{"formula": "β-gallium oxide", "sg": "C2/m", "case": "complex formed by zirconium at the gallium position and iron at the gallium position (ZrGa–FeGa), charge-state-specific ground-state geometry", "xc": "DFT (r2SCAN)", "remark": "not checked against measurements", "relaxation volume ΔV_rel of the +1 charge state, Fermi energy at the valence band edge [Å3]": 10.2, "relaxation volume at charge +1, Fermi level at the bottom of the conduction band [Å3]": 17.4}
{"formula": "rutile tin dioxide", "sg": "P42/mnm", "case": "complex formed by gallium at the tin position and fluorine at the oxygen position (GaSn–FO), charge-state-specific ground-state geometry", "xc": "DD-r²SCAN", "remark": "not checked against measurements", "defect relaxation volume for q = 0 [Å3]": -3.9, "rate of change of formation energy with (001) in-plane biaxial tensile strain at charge 0 [meV/%]": 55, "dE_f/dε (uniaxial stress ∥ [100], tensile ε > 0, q = 0) [meV/%]": 11}
{"formula": "4H-silicon carbide", "case": "complex formed by beryllium at the silicon position and aluminum at the silicon position (BeSi–AlSi), charge-state-specific ground-state geometry", "xc": "hybrid DFT (HSE06)", "remark": "the spin is unsure; not checked against measurements", "defect relaxation volume for q = 0 [Å3]": 3.1, "rate of change of formation energy with (001) in-plane biaxial tensile strain at charge 0 [meV/%]": -60, "dE_f/dε for uniaxial stress ∥ [100] (ε > 0 in tension, q = 0, min. over orientations) [meV/%]": -55, "strain derivative of the defect formation energy for uniaxial stress along [100] (tensile strain positive), charge state 0, maximum over defect orientations [meV/%]": -8}
{"formula": "CaF2", "sg": "Fm-3m", "case": "interstitial F next to interstitial F, in its lowest form at each charge", "xc": "hybrid DFT (HSE06)", "remark": "not checked against measurements", "defect relaxation volume for q = 0 [Å3]": 16.9}
{"formula": "gallium phosphide", "case": "rhenium at the gallium position (ReGa), charge-state-specific ground-state geometry", "xc": "DD-r²SCAN", "remark": "not checked against measurements", "relaxation volume ΔV_rel of the +1 charge state, Fermi energy at the valence band edge [Å3]": 0.9, "relaxation volume at charge +1, Fermi level at the bottom of the conduction band [Å3]": -2.0, "slope of defect formation energy vs. (001) biaxial tensile strain, charge state +1, Fermi level at VBM [meV/%]": -6, "formation energy change per unit tensile strain under [110] uniaxial stress, q = +1, E_F at the valence band maximum [meV/%]": -3}
{"formula": "hexagonal tantalum nitride", "sg": "P-62m", "case": "iodine interstitial (I(i)), most stable site, I takes a site of N and pushes that atom out, I next to 5 Ta and 5 N, host Ta/N displaced off the lattice sites", "xc": "DFT (r2SCAN)", "remark": "rough, from a coarse k-mesh", "relaxation volume [Å3]": 28.0}
{"formula": "zinc oxide", "case": "complex formed by a zinc self-interstitial and nitrogen at the oxygen position (Zn(i)–N(O)), charge-state-specific ground-state geometry", "xc": "DD-r²SCAN", "remark": "not checked against measurements", "relaxation volume ΔV_rel of the +1 charge state, Fermi energy at the valence band edge [Å3]": 12.9, "relaxation volume at charge +1, Fermi level at the bottom of the conduction band [Å3]": 15.4, "slope of defect formation energy vs. (001) biaxial tensile strain, charge state +1, Fermi level at VBM [meV/%]": -127, "strain derivative of the defect formation energy for uniaxial stress along [100] (tensile strain positive), charge state +1, E_F at the VBM, minimum over defect orientations [meV/%]": -58, "strain coefficient of the formation energy (tension positive) for uniaxial loading along [100] with free lateral relaxation, most positive over orientations, charge +1, Fermi level at E_V [meV/%]": -17}
{"formula": "CuAu-I ordered InGaAs2", "sg": "P-4m2", "case": "Te on As's site next to a vacancy of Ga, an ordered alloy, in its lowest form at each charge", "xc": "DD-r²SCAN", "remark": "not checked against measurements", "relaxation volume ΔV_rel of the -1 charge state, Fermi energy at the valence band edge [Å3]": -1.7, "relaxation volume at charge -1, Fermi level at the bottom of the conduction band [Å3]": -17.7, "slope of defect formation energy vs. (001) biaxial tensile strain, charge state -1, Fermi level at VBM [meV/%]": 3, "lower limit over orientations of the formation energy vs. tensile strain slope, [100] uniaxial stress in the tetragonal setting, charge -1, Fermi energy at the valence band edge [meV/%]": -8, "maximum strain derivative of the defect formation energy over orientations, uniaxial tension along [100] of the tetragonal cell, charge state -1, Fermi level at the VBM [meV/%]": 11}